BeMoB (P6₃/mmc) was studied in DFT (PBEsol), where its magnetic moment per atom equals 0.0 μB/atom.

ZnTiB₂O₆ (R-3) was studied in DFT (r2SCAN), where its magnetic moment per atom equals 0.0 μB/atom.

ReLi₂Na₃O₆ (C2/m) was studied in DFT (r2SCAN), where its magnetic moment per atom equals 0.0 μB/atom.

Within DFT (r2SCAN), Zn₂La₃Sb₃O₁₄ (R-3m) is found to have a magnetic moment per atom of 0.0 μB/atom.

Na₂RbHF₂ (I-4m2) was studied in DFT (r2SCAN), where its magnetic moment per atom equals 0.0 μB/atom.

Within DFT (r2SCAN), ZrAu2Zn (Fm-3m) is found to have a magnetic moment per atom of 0.0 μB/atom.

Within DFT (r2SCAN), lithium monoboride (P6₃/mmc) is found to have a magnetic moment per atom of 0.0 μB/atom.

Within DFT (r2SCAN), YThSe2 (R-3m) (remark: the magnetic order is undecided) is found to have a magnetic moment per atom of 0.0 μB/atom.

LiSn2Se3 (C2/m) was studied in r²SCAN+rVV10, where its magnetic moment per atom equals 0.0 μB/atom.

Within DFT (PBEsol), BiHgCa (F-43m) is found to have a magnetic moment per atom of 0.0 μB/atom.

Within DFT (r2SCAN), cesium silver bismuth chloride double perovskite is found to have a magnetic moment per atom of 0.0 μB/atom.

Within r²SCAN+rVV10, GaNaK₂P₂ (Ibam) is found to have a magnetic moment per atom of 0.0 μB/atom.